breakdown of CCHCC already adsorbed on iridium (211) into CCHC* and adsorbed C; optB88-vdW//rev-vdW-DF2 (remark: not checked against measurements); ΔE of reaction with adsorbates at infinite separation: -0.38 eV
amorphous InGaZnO$_4$ (a-InGaZnO$_4$), O atom (bonded to 1 In and 3 Zn; 3.85 Å from the defect) at interstitial H (charge -1; as a hydroxyl; nearest metals Zn at 2.4 Å, Ga at 2.4 Å, Zn at 2.5 Å, In at 2.7 Å and In at 2.8 Å); LAK on r2SCAN geometries (remark: such values missed their lab check; a learned potential made the glass; metals trap two of the electrons, and in HSE06 such forms are almost never as stable as charge +1); ¹⁷O quadrupole coupling C_Q (eQV_zz/h): -1.34 MHz
Mo [Im-3m], P on Mo's site at the top of the slip by 1/2[11-1] on (112); RPBE on r2SCAN geometries (remark: not checked against measurements); segregation energy at the site closest to the fault plane (negative = bound): -1.217 eV
amorphous mixed oxide of indium, gallium and zinc in the atomic proportions 4:1:1, In atom (bonded to 5 O and 1 H; to 5 O without the defect; 2.23 Å from the defect) at an O vacancy holding one H (charge -1; as H on metal; the missing O was bonded to 4 In; nearest metals In at 1.8 Å, In at 2.0 Å, In at 2.6 Å, In at 2.8 Å and In at 3.4 Å); HSE06 on r2SCAN geometries (remark: such values missed their lab check, which had only other elements; a learned potential made the glass; it may ionize in a larger cell; metals trap two of the electrons, and in HSE06 such forms are almost never as stable as charge +1); ¹¹⁵In NQCC (C_Q): -217 MHz
amorphous indium gallium oxide with an atomic In:Ga ratio of 2:1, O atom (neighbours Ga at 1.87 Å (which has 4 O), Ga at 1.88 Å (4 O), In at 2.15 Å (5 O); 1.97 Å from the defect) at an O vacancy (charge 0; the missing O was bonded to 3 In and 1 Ga; nearest metals In at 1.7 Å, In at 2.0 Å, Ga at 2.2 Å, In at 2.7 Å and Ga at 3.3 Å); r²SCAN (remark: not checked against measurements; a learned potential made the glass; includes a lasting rearrangement of the glass; with the core hole its sign may differ); O 1s XPS binding energy shift (initial-state approximation) referenced to the mean of all O sites in the defect-free film: 0.85 eV; initial-state O 1s core-level shift (CLS) from the same atom's binding energy in the pristine structure: 1.06 eV
amorphous indium gallium oxide with an atomic In:Ga ratio of 1:1, Ga atom (neighbours O at 1.87, 1.88, 1.97 and 2.16 Å; nearest metal Ga at 2.64 Å; 1.68 Å from the defect) with the most spin in its sphere at an O vacancy (charge +1; the missing O was bonded to 1 In and 2 Ga; nearest metals Ga at 1.7 Å, Ga at 2.0 Å, In at 2.3 Å, In at 3.5 Å and In at 3.5 Å); HSE06 on r2SCAN geometries (remark: not checked against measurements; a learned potential made the glass; this method's Ga and In couplings were 30 to 70% too small in two measured radicals; the isotropic part lacks core polarization; this form is never the stable one in HSE06); ⁶⁹Ga isotropic hyperfine coupling constant: 1488 MHz; smallest-magnitude ⁶⁹Ga A-tensor principal value: 1436 MHz; intermediate-magnitude ⁶⁹Ga A-tensor principal component: 1437 MHz; principal ⁶⁹Ga hyperfine coupling constant of largest magnitude: 1592 MHz
orthorhombic NiAl$_3$ [Pnma], Ni interstitial; RPBE + transition-state theory with r2SCAN vibrations (remark: the same calculation in r2SCAN missed its lab check on diffusion in compounds); base-10 logarithm of the a-axis defect diffusivity in cm²/s at 300 °C: -12.2
thermal ALD of Ni2Si on Ni-terminated δ-Ni2Si(100) (axes b < a < c) from Ni(Me-amd)2, then SiH2I2, doses: 10 Pa for 2 s then 100 Pa for 10 s, with 5 s purges, Me-amd: N,N'-dimethylacetamidinate; a mean-field microkinetic model on r2SCAN+rVV10//rev-vdW-DF2 (worse than guessing on published processes) (remark: this model missed its lab check; growth from the precursor alone may be false; the precursor already loosens a ligand as it lands; the model has no sink for the precursor's carbon, so any that stays limits growth; some by-products' volatility is assumed; saturation is unsure, as dense layers rebuild the surface; unlimited, CVD-like growth from an endless supply of gas, off the film's composition, with solid C favoured); net Ni GPC at 100 °C: 57 atoms/nm²; net Si GPC at 100 °C: 120 atoms/nm²; net Ni GPC at 200 °C: 15000 atoms/nm²; net Si GPC at 200 °C: 31000 atoms/nm²
CH$_3$ on CoAl(110) with mixed Al/Co termination, surface cell area 0.91 nm²; rev-vdW-DF2; surface work function at 9.9 adsorbates/nm²: 3.97 eV; average QTAIM (Bader) charge per adsorbate at 9.9 nm⁻²: -0.49 e; surface work function at 11.0 adsorbates/nm²: 4.17 eV; average QTAIM (Bader) charge per adsorbate at 11.0 nm⁻²: -0.43 e
SiH$_3$(a) → SiH$_2$(a) + H(a) on the Ni(111) facet; harmonic transition-state theory on RPBE//rev-vdW-DF2; log10 of the backward rate constant in site⁻¹ s⁻¹ at 300 °C and unit coverages: 10.8
the reaction Mo((CH3)3CN)2(N(CH3)2)2* → Mo((CH3)3CN)(N(CH3)2)2* + (CH3)3CN* on Si-terminated tetragonal MoSi2(112) precovered with 15.7 Si per nm², 1.65 nm² cell; harmonic transition-state theory on r2SCAN+rVV10//rev-vdW-DF2 (remark: the same calculation in rev-vdW-DF2 missed its lab check on clean surfaces' barriers; the surface itself rearranges; the layer rearranges into a lower form than its reference; the search may have missed a lower arrangement of the layer; the layer is metastable; only an estimate, as no saddle converged; may be too fast, as any rise to the separated fragments isn't counted); log10 of the forward rate coefficient in s⁻¹ at 200 °C: -4.9; log10 of the forward rate coefficient in s⁻¹ at 300 °C: -2.0; log10 of the forward rate coefficient in s⁻¹ at 400 °C: 0.1; log10 γ at 300 °C, γ = reaction probability per gas-surface collision: 0.0
gas-phase abstraction MoH2Cp2 + O → MoHCp2 + OH; ωB97M-V//ωB97X-D3(BJ); Eckart tunneling correction factor for the highest transition state at 100 °C: 1; Eckart tunneling correction factor for the highest transition state at 200 °C: 1; Eckart tunneling correction factor for the highest transition state at 300 °C: 1; Eckart tunneling correction factor for the highest transition state at 400 °C: 1
the reaction cyclo[CCCHCHCH]* → cyclo[CCCCHCH]* + H* on Al-terminated RuAl(100); r2SCAN+rVV10//rev-vdW-DF2 (remark: not checked against measurements); ΔE of reaction with adsorbates at infinite separation: 1.64 eV
O vacancy near the interface of the (001) face of monoclinic HfO$_2$ on amorphous SiO$_2$, 2.5 Å from interface 1 on the m-HfO$_2$ side, 4-fold Hf-coordinated site; HSE06 (remark: one site in one model; this method missed its lab check); effective correlation energy U (negative for negative-U behavior), charge state +1: -0.14 eV; effective correlation energy U (negative for negative-U behavior), charge state 0: 1.63 eV; effective correlation energy U (negative for negative-U behavior), charge state -1: 0.41 eV
GaN(0001), with OH on three in four of the top Ga atoms and H2O on the rest, reaction O-H* + Hf(NMe2)4 → O-Hf(NMe2)3* + HNMe2 (first ligand exchange), 1.05 nm² surface cell; rev-vdW-DF2//r2SCAN+rVV10 (remark: r2SCAN+rVV10 missed its lab check on barriers; a barrierless path may exist; a lower path may exist; includes a rearrangement after desorption; the polar slab has an unscreened field); maximum uphill energy along the full pathway through desorption, from any state to any later one: 0.39 eV
isolated neutral Mn–Tl atom pair, lowest-energy state found, with respect to the isolated atoms; scalar-relativistic Hartree-Fock (remark: not checked against measurements); interaction energy at a separation of 0.3 Å: 11119.8 eV; interaction energy at a separation of 0.35 Å: 7356.7 eV; interaction energy at a separation of 0.4 Å: 5009.3 eV; interaction energy at a separation of 0.45 Å: 3536.5 eV; interaction energy at a separation of 0.5 Å: 2566.6 eV; interaction energy at a separation of 0.6 Å: 1399.0 eV
Zn ad-cluster of 4 atoms on Si(111) with full H termination, one H to each top Si atom, non-reacted adsorption configuration; r2SCAN+rVV10 (remark: this method missed its lab check); energy of the heaped or upright form less the flat-lying form: -0.36 eV
amorphous mixed oxide of indium, gallium and zinc in the atomic proportions 1:1:4, O atom (neighbours Ga at 1.90 Å (which has 4 O), Zn at 1.94 Å (4 O), Zn at 1.98 Å (3 O), Zn at 2.06 Å (4 O); 3.45 Å from the defect) at an O vacancy (charge 0; the missing O was bonded to 4 Zn; nearest metals Zn at 1.5 Å, Zn at 1.8 Å, Zn at 1.9 Å, Zn at 2.8 Å and Zn at 3.3 Å); r2SCAN with half a core hole (remark: such values missed their lab check; a learned potential made the glass); shift in the O K-edge absorption threshold with respect to the same atom without the defect: 0.22 eV; ΔE$_{centroid}$ (O K-edge XAS, relative to the same atom without the defect): 0.07 eV
transfer of the cyclopentadienyl ring from adsorbed CpAl(CH3CH(CH2)CH3)2 to the Al/Ni-terminated NiAl(110) surface to leave adsorbed Al(CH3CH(CH2)CH3)2; harmonic transition-state theory on RPBE//rev-vdW-DF2 (remark: no saddle, as the path falls straight to the products); log10 of the backward rate constant in site⁻¹ s⁻¹ at 300 °C and unit coverages: 7.6; log10 γ at 300 °C, γ = reaction probability per gas-surface collision: -14.2
a-Si$_3$N$_4$ with 4.3 NH$_2$/nm² and 4.3 NH/nm², reaction N-H* + HfCp2Me2 → N-Hf(C5H5)2Me* + CH4 (HfCp2Me2 = bis(cyclopentadienyl)dimethylhafnium), 1.16 nm² surface unit cell, gas-phase pressure of 10 Pa; transition-state theory on rev-vdW-DF2//r2SCAN+rVV10 (remark: this method missed its lab check on sticking probabilities; its edge-sharing tetrahedra may be unusually reactive; one patch of a glass that a learned potential made; the slab has a lower form); E$_a$(from adsorbed state, 250 °C) in the Arrhenius rate law: 0.84 eV; base-10 logarithm of the unimolecular rate constant from the adsorbed state in s⁻¹ at 250 °C: 2.7; lg(k$_{rev}$/s⁻¹), T = 250 °C: -8.6; log10 of the reaction probability at 250 °C: -9.0
cubic TlLi$_3$ [Fm-3m]; r2SCAN + Boltzmann transport with electron-phonon scattering (remark: this method missed its lab check on Hall coefficients for a constant mean free path); weak-field ordinary Hall coefficient at 295 K: 1.89 ×10⁻¹⁰ m³/C; μ$_{Hall}$ (T = 295 K, e-ph scattering only): 12 cm²/Vs
amorphous Si$_2$N$_2$O surface terminated with 1.7 NH$_2$, 3.4 OH and 3.4 NH groups per nm², band of the O-H stretch of OH bonded to Si (the higher in wavenumber of 2 such; one mode per cell), cell area 1.2 nm²; GGA-PBEsol (remark: such values missed their lab check in r2SCAN+rVV10; one small patch, and a learned potential made the glass); harmonic frequency: 3703 cm^-1
O-precovered Ru(0001) (0.25 ML, hcp sites, 2×2), Ga atom (bonded to 3 C, and to O of the surface) of intact adsorbed GaEt3, surface concentration Γ = 0.99 nm⁻²; r2SCAN ΔSCF on r2SCAN+rVV10 geometries (remark: not checked against measurements; at best metastable, as a reacted form is lower); core-level Ga 2p3/2 binding-energy shift (relative to Ga bonded to 3 C in gaseous GaEt3, after adding the adsorbate-free surface's work function): -1.62 eV; initial-state part of the Ga 2p3/2 shift (relative to Ga bonded to 3 C in gaseous GaEt3, after adding the adsorbate-free surface's work function): 0.26 eV; final-state (screening) part of the Ga 2p3/2 shift (relative to Ga bonded to 3 C in gaseous GaEt3, after adding the adsorbate-free surface's work function): -1.88 eV
tetragonal yttrium tetraboride (YB$_4$) [P4/mbm], r2SCAN-relaxed structure; r2SCAN + spin-orbit coupling; G/A (ballistic) across (001): 0.329 ×10¹⁵ S/m²; G/A (ballistic) across (100): 0.206 ×10¹⁵ S/m²; G/A (ballistic) across (110): 0.200 ×10¹⁵ S/m²; G/A (ballistic) across (101): 0.298 ×10¹⁵ S/m²; G/A (ballistic) across (111): 0.279 ×10¹⁵ S/m²
Ti(CH3)Cp adsorbed on Si-terminated C54-TiSi2(111); rev-vdW-DF2 (remark: this method missed its lab check); formation energy referenced to solid Ti and gas-phase CH$_4$ and H$_2$: 4.54 eV
elementary step SiHN(CH$_3$)$_2$* + * → SiN(CH$_3$)$_2$* + H* on CoSi$_2$(111) with Si termination; rev-vdW-DF2; d(Si–H) at the transition state for the bond being cleaved: 2.28 Å; modulus of the imaginary harmonic frequency of the transition structure on a rigid slab: 220 cm^-1; Bader charge on the adsorbate in the transition state (net): -0.64 e; ΔZPE‡ (forward): -0.08 eV
the gas-phase dissociation Mg(tBu)Cl → Mg(tBu) + Cl; CCSD(T)//ωB97X-D3(BJ) (remark: not checked against measurements); 0 K bond dissociation energy: 4.82 eV
4H-silicon carbide, P incorporated on the C sublattice, defects of charge +1 on quasi-cubic C sites of the 4H lattice, mean over crystal directions, ignoring scattering by free carriers; PBEsol (partly with r2SCAN force constants) + T-matrix and Boltzmann transport (remark: the same calculation in r2SCAN missed its lab check on dopants that give free carriers; the defect's scattering is probably a little low); defect density required to reduce the lattice thermal conductivity by 10% at 300 K: 1.2e+19 per cm³; defect density required to reduce the lattice thermal conductivity by 50% at 300 K: 2.8e+20 per cm³
CNC(CH3)(O)NC(a) → CH3C(O)NC(a) + CN(a) on the rhodium (111) surface; harmonic transition-state theory on optB88-vdW//rev-vdW-DF2 (remark: the same calculation in rev-vdW-DF2 missed its lab check on barriers); log10 of the forward rate coefficient in s⁻¹ at 200 °C: 12.9; log10 of the forward rate coefficient in s⁻¹ at 300 °C: 13.0; log10 of the forward rate coefficient in s⁻¹ at 400 °C: 13.0; log10 of the backward rate constant in site⁻¹ s⁻¹ at 300 °C and unit coverages: 4.3
Si on Ti's site in a stack of monoclinic HfO2(010) between TiN(001) electrodes, in the electrode's outer plane at interface 1, at a site bonded to 5 N + 1 O, 9.4×10¹³ per cm²; HSE06 (remark: one site in one model; a hybrid's energy for a metal is a doubtful reference; not checked against measurements); defect formation energy (DFE) at the electrode E$_F$ for Si and Ti(hcp) reservoirs: 3.65 eV
free-standing (110) slab of monoclinic (P21/c) Hf$_{0.5}$Zr$_{0.5}$O$_2$ with 8 cation layers, alternating Hf and Zr planes, 2 O per surface per 38 Å² cell replaced by 2 F each; r2SCAN+rVV10 (remark: not checked against measurements); deviation of the cation interplanar spacing d_7,8 from its bulk value (planes indexed from the higher-vacuum-level surface): 3.9 %
the aqueous cleavage of the Zr-N bond of ZrF3-NHZr(OH)3 (a cluster model of the oxidised surface of a nitride of Zr) by acid hydrolysis with H3O⁺, 3 further explicit waters, etchant at 1 mol/L, hydrolysis; ωB97M-V/SMD//B3LYP-D4 (remark: this method missed its lab check; the metal has fewer neighbors than in many solids, so may react far more easily than its film; the metal may hold too few waters; ωB97M-V's barriers on metals are below measured ones; forms with a further bridge, which can be much lower, were left out); electronic part (gas phase) of the Gibbs activation barrier at 25 °C: 42.4 kJ/mol; continuum solvation contribution to ΔG‡ at 25 °C: 7.7 kJ/mol; zero-point correction to the Gibbs free energy barrier at 25 °C: -1.0 kJ/mol; thermal enthalpy term in the activation free energy at 25 °C: -1.3 kJ/mol; entropic contribution (−TΔS‡) to the Gibbs free energy of activation at 25 °C: 4.3 kJ/mol